Computed values

Within HSE06, MgBe2ZnS4 [P-42m] is found to have a min. optical phonon freq. at Γ (imag. as negative) of 118.6 cm-1. Within PBEsol, cubic trisodium antimonide (-1% uniaxial deformation along [001]) is found to have a min. optical phonon freq. at Γ (imag. as negative) of 85.97 cm-1. Li5PS [P4/mmm] (-0.8% uniaxial deformation along [001]) was studied in r²SCAN+D3(BJ)-ATM, where its min. optical phonon freq. at Γ (imag. as negative) equals 169.8 cm-1, its orientationally averaged electronic relative permittivity ε_r,∞ equals 5.200, its n_∞ (orientational average) equals 2.280 and its birefringence n_∥ − n_⊥ relative to the optic axis equals -0.021. Within PBEsol, BaZn3Si [R3m] is found to have a min. optical phonon freq. at Γ (imag. as negative) of 32.00 cm-1. Within MACE-MPA-0 (machine-learned potential), Cu2GeSSe2 [Cmc21] (biaxially strained by +2.4% in the (010) plane) is found to have a min. optical phonon freq. at Γ (imag. as negative) of 48.33 cm-1. Within PBEsol, In5Ga2P5As2 [R3m] (at 3 GPa) is found to have a min. optical phonon freq. at Γ (imag. as negative) of 28.27 cm-1. CsKPbF6 [P3m1] (-3% biaxial (0001) strain at constant perpendicular cell length) was studied in PBEsol, where its min. optical phonon freq. at Γ (imag. as negative) equals -25.48 cm-1, its orientationally averaged electronic relative permittivity ε_r,∞ equals 2.486, its n_∞ (orientational average) equals 1.577 and its birefringence n_∥ − n_⊥ relative to the optic axis equals -0.024. Within r²SCAN, chalcopyrite ZnGeSb2 is found to have a min. optical phonon freq. at Γ (imag. as negative) of 54.83 cm-1.